Task: estimate the optB88-vdW result for an InAlAsSb(112̄0) slab (R3m) (4.3 Å slab).
Answer: ionization energy 5.33 eV

Task: estimate the r2SCAN result for PdPt₃S₄ (Fmmm).
Answer: bulk modulus 135 GPa

Task: estimate the PBEsol result for the (0001) surface of Ni9Al2Ge (P-3m1) (12.2 Å film).
Answer: mean distance to the nearest neighbour 2.459 Å, distance between the film's outermost nuclei 10.35 Å and shortest distance between two atoms 2.445 Å

Task: estimate the PBEsol result for a neutral beryllium vacancy defect (VBe) (10-fold site) in Be₁₂Ti (C2/m) (26 atoms per supercell).
Answer: density of states within about 0.4 eV of the Fermi level 0.222 states/eV per atom

Task: estimate the PBE+D3(BJ) result for a sheet of BiSbTe3 (R3m) (1 layer).
Answer: ionization energy 5.10 eV

Task: estimate the LDA result for a CoPd(101̄0) slab (P3̄m1) (6.8 Å slab).
Answer: net magnetic moment 1.05 μB/atom

Q: What does PBEsol give for K4MgNi3F12 (Im-3m) (remark: not the ground state)?
A: The net magnetic moment is 0.30 μB/atom.

Task: estimate the SevenNet-0 (machine-learned potential) result for substitutional phosphorus on the oxygen site (PO) (4-fold site) in sodium metasilicate (Na₂SiO₃) (Cmc2₁) (site fraction 1/18).
Answer: substitution energy 6.28 eV